Computed values

Compound & Symmetry & Case & Theory & Remark & Result \\
\hline
the gas-phase dissociative electron attachment e⁻ + InEt(hmds) → In(hmds)⁻ + C2H5 & - & hmds: bis(trimethylsilyl)amido & ωB97M-V//ωB97X-D3(BJ) & not checked against measurements & thermochemical reaction threshold ΔE(0 K) 0.23 eV \\
Ti substituting for one Mo atom in the first layer of the Mo(100) surface & - & - & rev-vdW-DF2 & this method missed its lab check on pure metals; a whole plane shifted sideways, so it may depend on the slab's size & Ti_Mo defect formation energy with chemical potentials from solid Ti and solid Mo -1.05 eV; solute segregation energy (zero at the corresponding site 4.6 Å deep, negative where this site is more stable) -0.48 eV \\
dissociation of AsH$_3$ into AsH$_2$ and H in the gas phase & - & - & ωB97M-V//ωB97X-D3(BJ) & not checked against measurements & bond dissociation energy at 0 K 3.10 eV \\
rock salt tin monoarsenide & Fm$\bar{3}$m, No. 225 & after r2SCAN structural relaxation & DFT-PBEsol & - & Fermi velocity averaged over the Fermi surface 14.8 ×10⁵ m/s \\
amorphous multicomponent oxide with In, Ga and Zn cations in a mole ratio of 4:2:3 & - & Zn atom (neighbours O at 1.91, 2.02, 2.14 and 2.22 Å; H at 1.76 Å; nearest metal Zn at 2.72 Å; 1.76 Å from the defect) at interstitial H (charge -1; as H on metal; nearest metals Zn at 1.8 Å, In at 1.9 Å, Zn at 3.0 Å, Zn at 3.1 Å and In at 3.2 Å) & DFT-r2SCAN & not checked against measurements; a learned potential made the glass; usually not the lowest form at this charge; without the cell's charged background, about 0.2 eV higher per unit of positive charge; with the core hole its sign may differ & initial-state Zn 1s core-level binding energy shift relative to the Zn average in the defect-free film -0.08 eV; Zn 1s binding energy shift in the initial-state approximation, relative to the same atom without the defect -0.25 eV \\
amorphous In-Ga-Zn oxide (In:Ga:Zn = 1:3:2) & - & O atom (of a hydroxyl; neighbours Ga at 1.84 Å (which has 4 O), In at 2.17 Å (6 O); H at 0.997 Å; 1.0 Å from the defect) at interstitial H (charge +1; as a hydroxyl; nearest metals Zn at 2.4 Å, Ga at 2.4 Å, In at 2.7 Å, Zn at 3.1 Å and In at 3.1 Å), 1 eV broadening, energy scale calibrated to ZnO's measured peak & r2SCAN with half a core hole & not checked against measurements; a learned potential made the glass & O K-edge XAS peak cross-section (1st of 3 peaks) 0.69 Mb; peak absorption cross section at the oxygen K edge (2nd peak out of 3) 1.77 Mb; photoabsorption cross-section σ at the 3rd of 3 O K-edge peaks 0.68 Mb \\
ordered Sc$_{0.125}$Al$_{0.875}$N & Cm, No. 8 & B interstitial, ordered phase of the alloy & r2SCAN with HSE06 band edges & a lower state may be missing; an unsure finite-size correction & zero-phonon line for electron capture in charge state +3 2.90 eV; Franck–Condon shift for electron capture at charge +3 0.85 eV; avg. phonon energy (e⁻ capture at q = +3) 72 meV; lower bound on the electron–phonon coupling strength (Huang–Rhys S) for electron capture at defect charge +3 11.7; classical electron capture barrier for charge state +3 1.25 eV; photoluminescence linewidth at 300 K for recombination of a conduction-band electron with the defect in charge state +3 0.62 eV \\
bare TiN(100) surface & - & tricarbonyl(trimethylenemethane)ruthenium adsorbed on a full inhibitor layer of hexanethiol (bound by HexSH → C6H13S* + ½ H2; 5.6 per nm²), supercell area 1.78 nm², p$_{gas}$ = 10 Pa & transition-state theory on rev-vdW-DF2//r2SCAN+rVV10 & not checked against measurements; its electronic state is in doubt; with estimated vibrations & log10(equilibrium coverage) of the molecularly adsorbed species at 250 °C, as a fraction of sites and with reactions neglected -12.1 \\